Calculated properties

| formula | space group | system | theory | remark | result |
|---|---|---|---|---|---|
| bare TiN(100) slab | - | reaction MoCl5 → MoCl4* + Cl* at a full inhibitor layer of butanethiol (bound by BuSH → C4H9S* + ½ H2; 5.6 per nm²), 1.78 nm² periodic slab, gas held at 10 Pa | transition-state theory on rev-vdW-DF2//r²SCAN+rVV10 | not checked against measurements; from a constrained structure, not a true saddle; other bonds change too; the adsorbed precursor is ionized, so this holds only at about one per cell; the inhibitors move aside, over an unknown barrier; the reference layer relaxed to a lower form; the top may be a constrained point on the way into the layer; with estimated vibrations | Arrhenius activation energy of the surface reaction starting from the adsorbed state at 400 °C 2.94 eV; log k (base 10, k in s⁻¹) for the surface reaction from the adsorbed state at 400 °C -9.8; log10 of the one-way (forward) rate per site in s⁻¹ at 400 °C, with no reverse reaction -17.9 |
| Si nitride Si-N bond cleavage by F⁻ (SiF3-NHSiH3 cluster, water as solvent) | - | 1 further explicit water, etchant at 1 mol/L, associative path | PBE0-D3(BJ)/SMD//B3LYP-D4 | this method missed its lab check; with so few waters the separated reactants lie too high, so the etchant seems too reactive | ΔG(separated reactants → reactant complex) at 25 °C -0.5 kJ/mol; relative Gibbs energy of TS1 (Si-F formation, 25 °C, separated reactants taken as zero) 9.2 kJ/mol; G(first intermediate, adduct) − G(separated reactants) at 25 °C -68.9 kJ/mol; relative Gibbs energy of TS2 (Si-O formation and H transfer, 25 °C, separated reactants = 0) -2.3 kJ/mol; Gibbs free energy change from the separated reactants to the second intermediate, an adduct, at 25 °C -74.8 kJ/mol; Gibbs free energy of TS3 (Si-N bond cleavage) relative to the separated reactants at 25 °C -59.7 kJ/mol |
| rhombohedral ZnInGaO4 | #160 | substitutional niobium impurity at the zinc site (Nb_Zn), ordered model, q = +3, n_def = 1×10²⁰ cm⁻³, without phonon-carrier scattering | PBEsol (partly with r²SCAN force constants) + T-matrix and Boltzmann transport | the same calculation in r2SCAN missed its lab check on dopants that give free carriers; the real, disordered material conducts heat much less well | mode-averaged phonon scattering rate at 0.5 THz due solely to defect-induced mass disorder 0.0010 ns⁻¹; mode-averaged phonon scattering rate at 1 THz due solely to defect-induced mass disorder 0.018 ns⁻¹; mode-averaged phonon scattering rate at 1.5 THz due solely to defect-induced mass disorder 0.11 ns⁻¹; mode-averaged phonon scattering rate at 2 THz due solely to defect-induced mass disorder 0.66 ns⁻¹; mode-averaged phonon scattering rate at 3 THz due solely to defect-induced mass disorder 12 ns⁻¹; mode-averaged phonon scattering rate at 4 THz due solely to defect-induced mass disorder 17 ns⁻¹ |
| the gas-phase dissociative ionization e⁻ + SiH(NSi2H6) → Si(NSi2H6)⁺ + H + 2 e⁻ | - | - | ωB97M-V//ωB97X-D3(BJ) | not checked against measurements | reaction threshold energy from thermochemistry at 0 K 9.39 eV |
| 4H-SiC | - | nickel interstitial defect (Ni_i), 4H polytype, charge +2, spin 1, about C3v symmetry, nucleus: Ni with 6 C at 2.08 to 2.26 Å and 6 Si at 2.15 to 2.56 Å, part of the defect and with the most spin | hybrid DFT (HSE06) | transition-metal guests' couplings missed their lab check; the orbital term is left out, and may be large | dipolar hyperfine parameter T for ⁶¹Ni (A_∥ = A_iso + 2T) 0.84 MHz |
| Cu | Fm-3m | Cr on Cu's site next to a vacancy of Cu, in the lowest form on its migration path | DFT (r2SCAN) | a rival form or path lies close; the same calculation in PBEsol missed its lab check | V_rel 0.0 Å3 |
| gas-phase reaction [Sc(vinyl)3]2 → 2 Sc(vinyl)3 | - | - | CCSD(T)//PBE0-D3(BJ) | not checked against measurements | dissociation enthalpy at 298 K 184.3 kJ/mol |
| amorphous multicomponent oxide with In, Ga and Zn cations in a mole ratio of 4:2:3 | - | In atom (bonded to 6 O; 2.77 Å from the defect) at interstitial H (charge +1; as a hydroxyl; nearest metals Zn at 2.3 Å, Zn at 2.6 Å, Zn at 2.7 Å, In at 2.8 Å and In at 2.8 Å) | LAK on r²SCAN geometries | such values missed their lab check, which had only other elements; a learned potential made the glass | ¹¹⁵In quadrupole coupling C_Q (eQV_zz/h) -159 MHz |
| gas-phase dissociation GeCp(OH)⁺ (rearranged) → Ge(OH) + Cp⁺ | - | - | ωB97M-V//ωB97X-D3(BJ) | not checked against measurements | energy change on dissociation at 0 K 2.90 eV |
| amorphous Si3N4 with 4.3 NH2 and 4.3 NH per nm² | - | reaction N-H* + SiH3Me → N-SiH2Me* + H2 (SiH3Me = methylsilane), 1.16 nm² cell, gas at 10 Pa | transition-state theory on rev-vdW-DF2//r²SCAN+rVV10 | this method missed its lab check on sticking probabilities; its edge-sharing tetrahedra may be unusually reactive; one patch of a glass that a learned potential made; the slab has a lower form | Arrhenius activation energy of the surface reaction starting from the adsorbed state at 250 °C 1.27 eV; log k (base 10, k in s⁻¹) for the surface reaction from the adsorbed state at 250 °C -1.7; lg(k_rev/s⁻¹), T = 250 °C -8.4; lg of the reactive collision probability at the surface at 250 °C -15.0 |
| a-SiO2 | - | reaction Si-O + HCl → Si-Cl + H-O of one molecule with one Si-O bond, one site chosen for a low-lying TS, d(Si–O) = 1.62 Å, ∠Si–O–Si = 128°, 4 O on the attacked Si, 2 Si on the leaving O | PBE0-D3(BJ) on r²SCAN+rVV10 geometries | barely checked against measurements; a learned potential made the glass; probably about 0.2 eV too low, to judge by coupled cluster on molecules; the highest of 2 saddles; a higher saddle may lie on the way | reaction barrier measured from the free molecule and the empty glass 0.70 eV; activation energy E_a from the lowest-energy pre-reaction state at the bond 1.01 eV |
| Ta at the Σ11 (113)[1-10] STGB in bcc Mo | - | solute concentration at the boundary of 1 atom/0.99 nm² | DFT (r2SCAN) | this method missed its lab check | impurity segregation energy from substitutional solution in bulk molybdenum, energetically most favourable site (negative if bound) -0.42 eV |
| bare AlN(10-10) | - | C atom (bonded to H, 2 C and Mg; one of 4 alike) of intact adsorbed MgCp2, coverage 1.08 per nm² | r²SCAN ΔSCF on r²SCAN+rVV10 geometries | not checked against measurements; partly dissociated, with a bond stretched by over 18% | ΔE_B(C 1s) relative to C bound to H, 2 C and Mg in the free Mg(C5H5)2 molecule -0.11 eV; initial-state part of the C 1s shift (relative to C bonded to H, 2 C and Mg in gaseous MgCp2) 1.29 eV; final-state (screening) part of the C 1s shift (relative to C bonded to H, 2 C and Mg in gaseous MgCp2) -1.40 eV |
| amorphous In-Ga-Zn oxide (In:Ga:Zn = 2:1:3) | - | Zn atom (neighbours O at 1.86, 1.91 and 1.99 Å; H at 1.71 Å; nearest metal Zn at 2.69 Å; 1.71 Å from the defect) at interstitial H (charge 0; as H on metal; nearest metals Zn at 1.7 Å, Zn at 1.8 Å, Zn at 2.1 Å, Zn at 3.5 Å and Ga at 3.5 Å) | DFT (r2SCAN) | a learned potential made the glass; the structure isn't a minimum in HSE06; the isotropic part lacks core polarization; this form is never the stable one in HSE06 | zinc-67 isotropic hyperfine constant -22.3 MHz; ⁶⁷Zn hyperfine tensor eigenvalue closest to zero -8.1 MHz; principal ⁶⁷Zn hyperfine coupling constant of intermediate magnitude -26.7 MHz; ⁶⁷Zn HFC tensor principal value of greatest magnitude -32.1 MHz |
| Si(001)-2×1 with all other surface sites capped by H | - | band of the antisymmetric C-H stretch of CH3 bonded to Ge (2 modes per cell) at the reacting site after the step SiH3CH3(g) → SiH3* + CH3* (at neighbouring atoms of two dimers in one row (bare Ge and bare Ge)), simulation cell of 2.4 nm² | DFT (PBEsol) | the product may have lower forms | d_avg of the bonds involved in the stretching mode 1.101 Å |
| gaseous SnCl3(OtBu) | - | name: (tert-butoxo)trichlorotin | ωB97X-D3(BJ) | - | energy of zero-point vibrations 3.550 eV |
| reaction Ir(hfac)* + O* → Ir(CF3C(O)CC(CF3)O)* + OH* on Ir(211) | - | hfac: hexafluoroacetylacetonate | harmonic transition-state theory on optB88-vdW//rev-vdW-DF2 | the same calculation in rev-vdW-DF2 missed its lab check on barriers | log10 of the forward rate constant in s⁻¹ at 200 °C, per site at unit coverages 0.4; log10 of the forward rate constant in s⁻¹ at 300 °C, per site at unit coverages 2.7; log10 of the forward rate constant in s⁻¹ at 400 °C, per site at unit coverages 4.4; common logarithm of the rate constant of the back reaction in s⁻¹ per site, at 300 °C and unit coverages 2.5 |
| amorphous multicomponent oxide with In, Ga and Zn cations in a mole ratio of 1:3:6 | - | O atom (bonded to 1 Ga and 2 Zn; 2.69 Å from the defect) at an O vacancy holding one H (charge -1; as H on metal; the missing O was bonded to 2 Ga and 2 Zn; nearest metals Ga at 1.3 Å, Zn at 1.8 Å, Zn at 2.0 Å, Zn at 3.1 Å and Ga at 3.6 Å) | LAK on r²SCAN geometries | such values missed their lab check; a learned potential made the glass; metals trap two of the electrons, and in HSE06 such forms are almost never as stable as charge +1; includes a lasting rearrangement of the glass | C_Q (e²qQ/h) of ¹⁷O 5.20 MHz |
| clean CoSi2(111) surface with Si–Co–Si trilayer termination | - | surface Co atom (bonded to 7 Si, and to Si of the adsorbate; 0.4 Å below the adsorbate-free surface's top heavy atom) beside reacted SiMe2Cl2 (split into C2H6ClSi (on Co) and Cl (on Co and Si)), θ = 0.91 nm⁻² | RPBE ΔSCF on r²SCAN+rVV10 geometries | its lab check passed, but had no case like this; other products may be lower | cobalt 2p3/2 core-electron binding energy shift (ΔCEBE) from the same level in the substrate 0.01 eV |
| tetragonal WSi2 | #139 | freestanding 1.95-nm-thick (001)-oriented thin film, 15 atomic layers, Si termination top and bottom, bulk-truncated d_12(Si–W) = 1.29 Å | RPBE on rescaled r²SCAN geometries | - | N(E_F) 0.214 states/(eV atom) |
| polar orthorhombic (Pca21) ZrO2 with N on 3.12% of the anion sites and H on 3.12% of the anion sites | - | stress-free, Zr32O60N2H2 cell | r²SCAN+rVV10 | not checked against measurements | a-axis lattice constant 5.265 Å; b 5.062 Å; lattice constant c 5.098 Å |
| H at the (11-21)[1-100] symmetric tilt grain boundary in hcp Ru | - | one solute atom per 0.84 nm² | RPBE | the same calculation in r2SCAN missed its lab check | lowest segregation energy, referenced to an interstitial site in bulk Ru (negative values favour segregation) 0.01 eV |
| adsorbed N atom on the bare (110) surface of In0.5Ga0.5As | - | θ = 0.69 nm⁻² | ωB97M-V//r²SCAN+rVV10 | the same calculation in r2SCAN+rVV10 missed its lab check; the alloy is an ordered stand-in; a bond of the surface opens | ΔE_ads (negative means binding) -3.02 eV; adsorption energy E_ads, with ½ E(N2) as the adsorbate reference 1.98 eV |
| single Ru atom on free-standing monolayer 1H-MoS2 with a single Mo vacancy | - | - | rev-vdW-DF2 on r²SCAN+rVV10 geometries | not checked against measurements; a trap on the path costs more to leave; leaving the opening costs more | cross-layer diffusion barrier starting at the landing site 0.18 eV |